Computed values

Crystal & Space group & Theory & Density of electronic states g(E) within roughly 0.2 eV on either side of the Fermi level [states/eV per atom] & Maximum site-projected spin moment [Bohr magnetons] \\
\hline
Cd6 Co1 & R$\bar{3}$ & HSE12s & 0.332 & 2.102 \\